Calculations on the recoil ejection of GaCl from the surface of initially bare GaAs(110), then modified (added Cl: 1.5 per nm²) (kick along the outward normal to the group GaCl as a whole, which has 3 Ga-As bonds to the surface and whose Ga lies 1.79 Å below the highest atom, 1.35 nm² cell at 0 K, one trajectory after a recoil of 5.022 eV) with r²SCAN molecular dynamics yield a net spin moment inside the atomic spheres of the GaCl at 292.51 fs of 0.01 Bohr magnetons.